DFT results

According to rev-vdW-DF2, the band of the umbrella of CH3 bonded to three Ru (one mode per cell) at the reacting site after the step NMe2* → NMe* + CH3* (earlier: NMe2 is adsorbed alone) on clean Ru(0001) surface (1.0 nm² cell) (remark: not checked against measurements; the product may have lower forms) has an infrared intensity (per cell, field normal to the surface) of 15 km/mol.

According to ωB97M-V//ωB97X-D3(BJ), the gas-phase dissociation Ge(hmds)(OH)⁺ → Ge(OH)⁺ + hmds (hmds: bis(trimethylsilyl)amido) (remark: not checked against measurements) has a dissociation energy at 0 K of 2.61 eV.